In5As4Sb in R3m | r2SCAN | theoretical density: 5.546 g/cm^3 | average nearest-neighbour interatomic distance: 2.660 Å | unit-cell parameter a: 4.383 Å | lattice parameter c: 53.74 Å | mean bond length between the As site and its 4 nearest neighbours: 2.664 Å